CsKAuBi [Ama2, no. 40] by AM05 → excess enthalpy over a mechanical mixture of Cmcm Cs2AuBi and Cmcm K2AuBi 12.63 meV/atom